Calculated properties

Crystal  Space group  Theory  Remark  Energy of mixing from Ag2As2S3Te3 and Ag2As2S3Se3 in the Cm structure [meV/atom]
Ag$_{2}$As$_{2}$S$_{3}$SeTe$_{2}$  Cm  DFT (LDA)  doubtful: the cell and its end members may not have kept one structure  6.911